Calculated properties

| Compound | Space group | System | Theory | Remark | Result |
|---|---|---|---|---|---|
| amorphous mixed oxide of indium, gallium and zinc in the atomic proportions 1:4:1 | - | O atom (bonded to 1 In and 2 Ga; 3.14 Å from the defect) at an O vacancy (charge 0; the missing O was bonded to 2 Ga and 1 Zn; nearest metals Zn at 1.3 Å, Ga at 1.5 Å, Ga at 2.9 Å, Ga at 3.2 Å and Ga at 3.3 Å) | HSE06 on r2SCAN geometries | such values missed their lab check; a learned potential made the glass; the sign means little, as η is near 1 | ¹⁷O quadrupolar coupling constant C_Q 3.86 MHz |
| monoclinic HfO2 | P21/c | F on O's site next to Sr on Hf's site, charge 0, spin 1/2, on the O site with 3 Hf at a mean 2.08 Å, about C1 symmetry, nucleus: Hf with 7 O at 2.04 to 2.23 Å, 3.08 Å from the atom with the most spin | HSE06 | this charge is never the stable one; the isotropic part lacks core polarization | principal component of A(¹⁷⁷Hf) with the smallest absolute value -6.48 MHz; intermediate-magnitude principal value of the ¹⁷⁷Hf hyperfine tensor -6.59 MHz; ¹⁷⁷Hf HFC principal value Aii (greatest in magnitude) -7.46 MHz |
| amorphous mixed oxide of indium, gallium and zinc in the atomic proportions 4:2:3 | - | Ga atom (neighbours O at 1.85, 1.94, 1.98 and 2.09 Å; H at 1.69 Å; nearest metal Zn at 2.82 Å; 1.69 Å from the defect) at an O vacancy holding one H (charge 0; as H on metal; the missing O was bonded to 2 In and 1 Zn; nearest metals Zn at 1.9 Å, In at 1.9 Å, In at 2.9 Å, In at 2.9 Å and Ga at 3.2 Å) | HSE06 on r2SCAN geometries | not checked against measurements; a learned potential made the glass; this method's Ga and In couplings were 30 to 70% too small in two measured radicals; the isotropic part lacks core polarization; this form is never the stable one in HSE06 | ⁶⁹Ga Fermi-contact hyperfine constant 255 MHz; principal value of A(⁶⁹Ga) with the smallest magnitude 239 MHz; intermediate-magnitude ⁶⁹Ga A-tensor principal component 240 MHz; principal ⁶⁹Ga HFCC (largest in magnitude) 285 MHz |
| dried amorphous SiO2, with strained, exposed Si and 1.4 free OH per nm² | - | reaction O-H* + Si2Cl6 → O-Si(SiCl3)Cl2* + HCl (first ligand exchange; SiCl3 = trichlorosilyl), computational cell spanning 1.45 nm^2 | HSE06-D3(BJ)//r2SCAN+rVV10 | not checked against measurements; one patch of a glass that a learned potential made | reaction energy from separated reactants to separated products -0.92 eV; energy of the adsorbed products relative to the separated reactants, prior to desorption -0.64 eV |
| Mo | #229 | Ru_Mo–Cl_Mo defect pair, supercell size: 108 sites | PBEsol on rescaled r2SCAN geometries | not checked against measurements; only an order of magnitude, with no vibrational entropy | log₁₀ Keq for the pairing reaction X + Y ⇌ XY at 100 °C (dilute limit, concentrations normalized per host atom) 5.3; log₁₀ Keq for the pairing reaction X + Y ⇌ XY at 400 °C (dilute limit, concentrations normalized per host atom) 3.4 |
| 4H-SiC | #186 | Al–F complex (Al_Si–F_i), 4H polytype, charge -1, spin 1/2, on the hexagonal site of Si, about C1 symmetry, nucleus: C with 3 Si at 1.85 to 1.87 Å and 1 Al at 1.94 Å, 3.4 Å from the atom with the most spin | r2SCAN on HSE06 geometries | this charge is never the stable one; in a test radical the isotropic part was over 25% off the all-electron value | ¹³C Fermi contact term a 13.2 MHz; axial component b of the carbon-13 hyperfine tensor (A∥ = a + 2b) 4.06 MHz |
| B1 P1 | #216 | copper interstitial at the B-core 30-degree Shockley partial, Burgers vector 1/6⟨112⟩, line along ⟨110⟩, glide plane (111), core structure: glide set, with its core atoms paired along the line, one defect per 12.8 Å of line | r2SCAN | - | nearest-neighbor distance of Cu at the dislocation core, charge state +1 2.22 angstrom; Löwdin Q(Cu), core site, charge state +1 0.89 e; distance r from the core center, most stable site, charge state +1 0.7 angstrom; excess Voronoi volume of its most stable site in the clean dislocation core, for charge state +1 3.0 % |
| solid Fe(C17H29)(C7H19Si2) (C17H29 has SMILES CC(C)(C)c1cc(C(C)(C)C)[c-](C(C)(C)C)c1, C7H19Si2 has SMILES C[Si](C)(C)[CH-][Si](C)(C)C) | - | molecular solid, P21/c, 4 f.u. per primitive cell | r2SCAN-D4//rev-vdW-DF2 | the same calculation in rev-vdW-DF2 missed its lab check on differences between like compounds | electronic sublimation energy (no vibrational corrections) 122.1 kJ mol⁻¹; estimated sublimation enthalpy ΔH_sub at 298 K (static ΔE_sub − 2RT) 117.2 kJ mol⁻¹; van der Waals (D4) contribution to the static-lattice sublimation energy 90.5 kJ mol⁻¹ |
| Ru | P63/mmc | cleavage through a sheet of Pt on Ru sites in the (0001) plane, 3.95 Pt per nm² or 1 per 4 primitive cells of the plane, neutral cell, cut between atomic planes 2.13 Å apart | r2SCAN+rVV10 on r2SCAN geometries | the same calculation in r2SCAN missed its lab check | segregation energy per Pt atom from the bulk to the relaxed fracture surface (negative for an embrittler) -0.78 eV; change in relaxed work of separation ΔW_sep/W_sep,0 relative to the pure crystal -7.6 % |
| amorphous In-Zn-O with In:Zn = 1:2 | - | O atom (neighbours Zn at 1.98 Å (which has 4 O), Zn at 2.04 Å (4 O), Zn at 2.06 Å (4 O), In at 2.17 Å (6 O)), undefected host, quenched structure no. 7 | LAK ΔSCF on r2SCAN geometries | not checked against measurements; a learned potential made the glass | ΔEB(O 1s) with respect to the pristine-film O average 0.18 eV |
| V_N near the SiO2/Al0.25Ga0.75N interface on the polar faces of Al0.25Ga0.75N | - | 5.9 Å into the Al0.25Ga0.75N from interface 2, the N face, (000-1), of Al0.25Ga0.75N against SiO2, total charge +1, reaction: the N vacancy + H2 → 2 H on its cations | HSE06 | one path at one site in one model; the H2 is bound to the site; the start is hardly a minimum; not checked against measurements | forward energy barrier 0.02 eV; reaction energy -2.15 eV |
| amorphous Ga-Zn-O with Ga:Zn = 1:1 | - | H atom (neighbours Zn at 1.64 Å (which has 3 O), Ga at 1.79 Å (2 O); nearest O at 2.63 and 2.65 Å) at an O vacancy holding one H (charge -1; as H on metal; the missing O was bonded to 2 Ga and 1 Zn; nearest metals Ga at 1.4 Å, Ga at 2.0 Å, Zn at 2.0 Å, Ga at 3.3 Å and Ga at 3.5 Å) | r2SCAN | such values missed their lab check, which had only other elements; a learned potential made the glass; metals trap two of the electrons; includes a lasting rearrangement of the glass | electric quadrupole coupling constant C_Q of the ²H nucleus 0.068 MHz; electric field gradient asymmetry parameter 0.34 |
| the aqueous cleavage of the Sn-N bond of SnF3-NHSn(OH)3 (a cluster model of the oxidised surface of a nitride of Sn) by H3PO4 | - | 3 further explicit waters, etchant at 1 mol/L, a path on which the metal first binds the new group | PBE0-D3(BJ)/SMD//B3LYP-D4 | this method missed its lab check; includes the metal's uptake of water; the metal may hold too few waters; forms with a further bridge, which can be much lower, were left out | reactant-complex free energy at 25 °C, referenced to the free reactants -161.5 kJ mol⁻¹; Gibbs free energy change at 25 °C from the separated reactants to transition state 1 (Sn-O bond-forming step) -132.6 kJ mol⁻¹; intermediate free energy referenced to the free reactants (bond not yet broken, entering group other than water bonded to the metal, 25 °C) -176.9 kJ mol⁻¹; Gibbs energy of the Sn–N cleavage transition state (TS2) at 25 °C measured from the reactants at infinite separation -77.6 kJ mol⁻¹; ΔG(separated reactants → product complex) at 25 °C -190.0 kJ mol⁻¹ |
| hexagonal La2O3 | - | Cr atom occupying a La lattice site (Cr_La), spin-polarized, total moment 5 μB at charge state -2 and 4 μB at charge state -3 | r2SCAN | one charge is never the lowest (negative U); the spin is unsure; it has rearranged away from the named sites; from an extrapolated curve; such values missed their lab check | energy released on relaxing charge state -3 from the equilibrium geometry of charge state -2 to its own 0.97 eV |
| amorphous Ga-Zn oxide (Ga:Zn = 1:2) | - | Ga atom (with a share of the trapped electrons; neighbours O at 1.90, 1.96 and 1.97 Å; nearest metal Zn at 2.38 Å; 2.71 Å from the defect) at an O vacancy holding one H (charge -1; as H on metal; the missing O was bonded to 1 Ga and 2 Zn; nearest metals Zn at 1.3 Å, Zn at 2.0 Å, Ga at 2.7 Å, Ga at 3.2 Å and Ga at 3.4 Å) | r2SCAN ΔSCF | not checked against measurements; a learned potential made the glass; metals trap two of the electrons, and in HSE06 such forms are almost never as stable as charge +1; without the cell's charged background, about 0.2 eV higher per unit of positive charge | ΔEB(Ga 2p) with respect to the pristine-film Ga average -0.54 eV |
| a Si dangling bond (backed by two O and one Si) near the interface of SiO2 on Si(111) | - | 1.4 Å into the amorphous SiO2 from interface 1, total charge +1, reaction: Si-H → bare Si + H in a nearby bond | HSE06 + transition-state theory with a kT/h prefactor | one path at one site in one model; this method missed its lab check | log10(k_rev/s⁻¹) with zero-point energy correction at 125 °C 8.2; log10(k_rev/s⁻¹) with zero-point energy correction at 400 °C 10.3 |